We ran hybrid DFT (HSE06) on a (010)-oriented surface of triclinic nickel(II) metavanadate (outermost layer 3 O, subsurface V, from the bulk band edges) and found that its E_vac − E_VBM is 8.61 eV.